First-principles data

Ir2Se3 (space group Pbcn), (010) surface, 9.5 Å film / PBEsol / surface energy per unit area 1.3 J/m^2